Calculated properties

Crystal	Case	Method	Greatest force pulling the OH back [eV/Å]	Rise of the OH at the greatest force [Å]	Angle of its flight from the normal (as the OH comes clear) [degrees]	Kinetic energy of its lateral motion (as the OH comes clear) [eV]	Kinetic energy of its rotation and vibration (as the OH comes clear) [eV]	Kinetic energy of the slab (as the OH comes clear) [eV]
α-cristobalite SiO2(101) with 4.9 single silanols per nm²	recoil ejection of OH from the surface, COM kick to OH along the outward normal, E$_{recoil}$ = 7.357 eV, 1 O-Si bond to slab, group's O at depth 0.18 Å from topmost atom, A$_{cell}$ = 1.63 nm², T = 0 K, one run	r2SCAN molecular dynamics	4.60	0.53	30	0.17	0.00	0.27